Computed values

| formula | symmetry | functional | result |
|---|---|---|---|
| NbNi6Si | P4/mmm | PET-OMat-S (machine-learned potential) | arithmetic mean of the Voigt and Reuss shear moduli 85.70 GPa; aggregate Young's modulus Y (VRH) 226.9 GPa; second-order elastic constant C11 302.2 GPa; second-order elastic constant C12 162.6 GPa; second-order elastic constant C13 178.6 GPa; second-order elastic constant C33 286.4 GPa |
| ZrTiCo2 | Fm-3m, cubic | OFR2 | density of states within about 0.4 eV of the Fermi energy 0.751 states/eV per atom; spin polarization near the Fermi level 52.18 %; largest single-site spin moment (m_max) 1.190 μ_B |